Computed values

CoCl₂·2H₂O [C2/m, monoclinic]
functional: HSE06
calculated bandgap: 4.58 eV

CsNa₂Cl₃·2H₂O [C2/c, monoclinic]
functional: HSE06
calculated bandgap: 6.30 eV

Fe₂BaH₆ [P6/mmm, hexagonal]
functional: HSE06
calculated bandgap: 0.00 eV

La2OSeF2 [R-3m]
functional: GW (G0W0 from r2SCAN)
calculated bandgap: 4.48 eV

Na₃B₃O₇H₂ [Pnma, orthorhombic]
functional: HSE06
calculated bandgap: 6.41 eV

AlLaBaS₄ [P2₁/m, monoclinic]
functional: r2SCAN+rVV10
calculated bandgap: 2.10 eV

CuIrMg₂ [Fm3̄m, cubic]
functional: r2SCAN
calculated bandgap: 0.00 eV

RhAgRb₂F₆ [Fm3̄m, cubic]
functional: HSE06
calculated bandgap: 3.80 eV

YAu3 [P63/mmc]
functional: HSE06
calculated bandgap: 0.00 eV

ZnBeSi2N4 [I-4]
functional: GW (G0W0 from r2SCAN)
calculated bandgap: 5.47 eV

C₃H₄ON₂S [P1̄, triclinic]
functional: HSE06
calculated bandgap: 3.80 eV

YMg30CrO32 [P4/mmm]
functional: HSE06
calculated bandgap: 0.59 eV